DFT (r2SCAN) gives Al3Ti2 (space group No. 83) a Ti 3d projected DOS at the Fermi level (states/eV per Ti atom) of 1.11 and an Al 3p projected DOS at the Fermi level (states/eV per Al atom) of 0.17.

DFT (r2SCAN) gives Os4UB4 (space group No. 142) a U 6d projected DOS at the Fermi level (states/eV per U atom) of 0.041, a U 5f projected DOS at the Fermi level (states/eV per U atom) of 0.65, an Os 5d projected DOS at the Fermi level (states/eV per Os atom) of 0.11 and a B 2p projected DOS at the Fermi level (states/eV per B atom) of 0.026.

DFT (r2SCAN) gives IrCo5 (space group No. 12) a Co 3d projected DOS at the Fermi level (states/eV per Co atom) of 0.65 and an Ir 5d projected DOS at the Fermi level (states/eV per Ir atom) of 0.52.

r2SCAN+rVV10 predicts that InTe (space group Pm-3m) has an In 5s projected DOS at the Fermi level (states/eV per In atom) of 0.20, an In 5p projected DOS at the Fermi level (states/eV per In atom) of 0.094, a Te 5s projected DOS at the Fermi level (states/eV per Te atom) of 0.015 and a Te 5p projected DOS at the Fermi level (states/eV per Te atom) of 0.83.

DFT (r2SCAN) gives Al2Pd4ZrLa (space group No. 187) a La 5d projected DOS at the Fermi level (states/eV per La atom) of 1.08, a La 4f projected DOS at the Fermi level (states/eV per La atom) of 0.093, a Zr 4d projected DOS at the Fermi level (states/eV per Zr atom) of 1.23, a Pd 4d projected DOS at the Fermi level (states/eV per Pd atom) of 0.20 and an Al 3p projected DOS at the Fermi level (states/eV per Al atom) of 0.76.

DFT (r2SCAN) predicts that Sc4AuZn3 (space group P4/mmm) has a Sc 3d projected DOS at the Fermi level (states/eV per Sc atom) of 1.04, an Au 5d projected DOS at the Fermi level (states/eV per Au atom) of 0.076 and a Zn 3d projected DOS at the Fermi level (states/eV per Zn atom) of 0.020.

DFT (r2SCAN) gives Ga6V6Zr (space group No. 71) a Zr 4d projected DOS at the Fermi level (states/eV per Zr atom) of 0.56, a V 3d projected DOS at the Fermi level (states/eV per V atom) of 0.79, a Ga 4s projected DOS at the Fermi level (states/eV per Ga atom) of 0.020 and a Ga 4p projected DOS at the Fermi level (states/eV per Ga atom) of 0.23.

r2SCAN+rVV10 gives SnIn4CaSe8 (space group No. 160) a Ca 3d projected DOS at the Fermi level (states/eV per Ca atom) of 0.11, an In 5s projected DOS at the Fermi level (states/eV per In atom) of 0.066, an In 5p projected DOS at the Fermi level (states/eV per In atom) of 0.040, a Sn 5s projected DOS at the Fermi level (states/eV per Sn atom) of 0.90, a Sn 5p projected DOS at the Fermi level (states/eV per Sn atom) of 0.033 and a Se 4p projected DOS at the Fermi level (states/eV per Se atom) of 0.26.